Simulation summary

bare GaAs(110), surface As atom (bonded to 3 Ga, and to F of the adsorbate; 0.4 Å below the adsorbate-free surface's top heavy atom) beside reacted F2 (split into F (on As) and F (on Ga)), coverage 0.74 per nm² by r²SCAN on r²SCAN+rVV10 geometries (remark: other products may be lower) → Bader charge of As (ground state) 0.14 e, Bader charge of As (with the core hole, counting its charge) 0.09 e